Calculations on MnFePdNi2Pt3 (Amm2) with LAK (remark: doubtful: it includes the strain energy of another functional's geometry) yield an E_mix (ref. MnFePdNi5 and MnFePdPt5, both Amm2) of -74.03 meV atom⁻¹.